Calculated properties

Crystal, Method, Work of separation per unit area [J m-2], Closest atomic contact across the interface [Å], Interface dipole [eV]
F4̄3m AlAs (111)A on R3̄c Al₂O₃ (0001), r²SCAN+rVV10, 1.25, 1.91, 0.665
F4̄3m ZnTe (110) on C2/m MnPS₃ (001), r²SCAN+rVV10, 0.182, 3.73, 0.0426